r²SCAN+rVV10 run on Ag2UCl6 (P-6) finished: crystal density = 5.64 g cm⁻³, formation energy ΔE_cp relative to the most competing phases = 43 meV/atom, cohesion energy = 3.73 eV per atom
PBE run on Cs3NaTe (Pm-3m) finished: formation enthalpy = -0.53 eV per atom
HSE06 run on silver(II) sulfate (Ibam) finished: computed direct gap E_g^dir = 2.06 eV, crystal density = 3.67 g cm⁻³
r2SCAN run on LiAgV2O6 (C2), no spin finished: formation enthalpy = -2.18 eV per atom